Simulation summary

At the HSE level, a neutral germanium antisite on the thallium site in Tl2Cu2GeTe4 (No. 42) (vs. pure elements, 36 atoms/cell) (remark: doubtful: it includes the strain energy of another functional's geometry) shows an E_f of 1.88 eV.
According to r²SCAN, a neutral Mo-on-Pd antisite (next to 2 Mg, 2 Mo and 8 Pd) in MgMoPd6 (P4/mmm) (32-atom cell, from the pure elements) has an E_f of 0.88 eV.
At the GGA-PBEsol level, a neutral francium monovacancy in Fr2RbGaF6 (No. 225) (vs. pure elements, 30 atoms/cell) shows an E_f of 6.30 eV.
According to HSE, a neutral zinc antisite on the iridium site in IrAg2Zn5 (No. 12) (vs. pure elements, 32 atoms/cell) (remark: doubtful: it includes the strain energy of another functional's geometry) has an E_f of 1.27 eV.
According to rVV10, a neutral Se vacancy (site 2 of 4) in SnPt3S4Se4 (P3m1) (36-atom cell, from the pure elements) has an E_f of 1.68 eV.
According to r²SCAN, a neutral Ti-on-Fe antisite in Ti2MnFePt2Al2 (P-4m2) (32-atom cell, from the pure elements) (remark: doubtful) has an E_f of 0.12 eV.
According to r²SCAN, a neutral Ga-on-Zn antisite in Ca6ZnGa (I4/mmm) (32-atom cell, from the pure elements) has an E_f of -0.46 eV.
According to GGA-PBEsol, a neutral Sr vacancy (site 3 of 3) in Sr7Au3 (P63mc) (40-atom cell, Sr-rich) has an E_f of 1.17 eV.
At the HSE level, a neutral Ar interstitial in CsCl2 (I4/mmm) (30-atom cell, Cl-rich) shows an E_f of 0.10 eV.
At the HSE level, a neutral zirconium monovacancy (next to 12 Zr) in Zr7In (No. 225) (32-atom cell, In-rich growth conditions) (remark: doubtful: it includes the strain energy of another functional's geometry) shows an E_f of 1.86 eV.
According to PET-OMat-S (machine-learned potential), a neutral Ge-on-Co antisite in TiIrCoGe (I-4m2) (32-atom cell, from the pure elements) has an E_f of 1.91 eV.
According to MACE-MPA-0 (machine-learned potential), a neutral copper monovacancy (4-fold site) in Sr2Cu3Se2O2 (No. 139) (vs. pure elements, 36 atoms/cell) has an E_f of 0.32 eV.
According to GGA-PBEsol, a neutral Ba-on-La antisite in BaLa2Se3 (P-3m1) (24-atom cell, from the pure elements) has an E_f of 0.21 eV.
At the PET-MAD-S 1.6 (machine-learned potential) level, a neutral Cu-on-La antisite in LaCu4AsP2 (P4/nmm) (32-atom cell, from the pure elements) shows an E_f of 4.12 eV.
According to HSE, a neutral strontium monovacancy in SrLaRh2N2 (No. 115) (vs. pure elements, 24 atoms/cell) (remark: doubtful: it includes the strain energy of another functional's geometry) has an E_f of 3.99 eV.
At the PET-OMat-S (machine-learned potential) level, a neutral Cd-on-Ca antisite in CaH2CdO2Cl2 (P3m1) (32-atom cell, from the pure elements) shows an E_f of 4.12 eV.
According to N12, a neutral vanadium antisite on the copper site in VAu6Cu (No. 47) (vs. pure elements, 32 atoms/cell) (remark: doubtful: it includes the strain energy of another functional's geometry) has an E_f of 0.98 eV.
At the GGA-PBEsol level, neutral interstitial arsenic in zinc blende aluminum arsenide (54-atom cell, Al-rich growth conditions) (remark: doubtful) shows an E_f of 4.19 eV.
According to LDA, a neutral rhodium monovacancy in Y6RhZn (No. 12) (vs. pure elements, 32 atoms/cell) (remark: doubtful: it includes the strain energy of another functional's geometry) has an E_f of 2.25 eV.
According to LDA, a neutral zirconium monovacancy (site 2 of 2) in ScHfZr6 (No. 187) (vs. pure elements, 24 atoms/cell) (remark: doubtful: it includes the strain energy of another functional's geometry) has an E_f of 2.82 eV.
At the HSE level, a neutral arsenic monovacancy (next to 4 Ga) in InGa3N2As2 (No. 6) (vs. pure elements, 32 atoms/cell) (remark: doubtful: it includes the strain energy of another functional's geometry) shows an E_f of 1.12 eV.
At the MS-B86bl level, a neutral hafnium monovacancy in HfTiZn2 (No. 225) (vs. pure elements, 32 atoms/cell) (remark: doubtful: it includes the strain energy of another functional's geometry) shows an E_f of 1.91 eV.
At the rev-vdW-DF2 level, a neutral copper monovacancy (next to 6 Au, 4 Cu and 2 Pt) in PtAu2Cu3 (No. 12) (vs. pure elements, 36 atoms/cell) (remark: doubtful: it includes the strain energy of another functional's geometry) shows an E_f of 0.81 eV.
At the optB86b-vdW level, a neutral N vacancy (next to 1 In, 4 Sc and 1 Y) in Y2Sc5InN8 (P4/mmm) (32-atom cell, from the pure elements) (remark: doubtful: it includes the strain energy of another functional's geometry) shows an E_f of 3.06 eV.